CH3NH2 adsorbed on Ru/Si-terminated CsCl-type RuSi(110)
functional: rev-vdW-DF2
remark: this method missed its lab check
surface binding energy of the adsorbate, Eb (negative if bound): -1.17 eV
E_form (ref. CH4(g), NH3(g), H2(g)): -0.13 eV

bare Ir(111), Si atom (bonded to O and 3 C) of intact adsorbed SiMe3(OMe), coverage 0.98 per nm²
functional: RPBE ΔSCF on r²SCAN+rVV10 geometries
remark: its lab check passed, but had no case like this
BE(Si 2p3/2) relative to the Fermi edge with single-line experimental calibration: 100.79 eV